First-principles data

Compound	Space group	Functional	Remark	Result
orthorhombic Al3Y3Si2	Cmcm, #63	DFT-r2SCAN	metallic, and in good metals electrons carry most of the heat	B/G 1.52; speed of sound (longitudinal) 6.18 km s⁻¹; vt 3.66 km s⁻¹; Debye-averaged speed of sound 4.05 km s⁻¹; Debye temperature TD 434 K; minimum lattice contribution to the thermal conductivity 0.97 W/(m·K)
hexagonal Al3CuY2	P63/mmc, #194	DFT-r2SCAN	-	4d-projected local density of states at the Fermi level per eV per yttrium atom 0.89; 3d-projected local density of states at the Fermi level per eV per copper atom 0.11; 3p-projected local density of states at the Fermi level per eV per aluminum atom 0.22
tetragonal InZn4Ag3Ba2	P-4m2, #115	DFT-r2SCAN	-	occupation n_5p per Ba atom 6.0; EF-referenced center of mass of the occupied Ba 5p partial DOS -13.87 eV; occupation n_4d per Ag atom 9.9; EF-referenced center of mass of the occupied Ag 4d partial DOS -5.10 eV; occupation n_3d per Zn atom 10; EF-referenced center of mass of the occupied Zn 3d partial DOS -7.49 eV
Y4NiGa3	Pmm2	DFT-r2SCAN	-	V/N 23.0 A^3/atom